{"compound": "metal–ligand bond cleavage on Ru(0001) (Ru(cyclo[C(CHCH3)CHCHCHCHCH])(chd)* → Ru(chd)* + cyclo[C(CHCH3)CHCHCHCHCH]*)", "system": "chd: 1,3-cyclohexadiene", "method": "RPBE//rev-vdW-DF2", "remark": "this method puts whole depositions too far uphill", "reaction energy at infinite separation of the adsorbed species [eV]": -1.01}